First-principles data

SCAN gives Hf2ThO3I6 in Cm (remark: doubtful: it includes the strain energy of another functional's geometry) a formation energy referenced to the R3m phases of ThOI2 and HfOI2 of 17.89 meV per atom.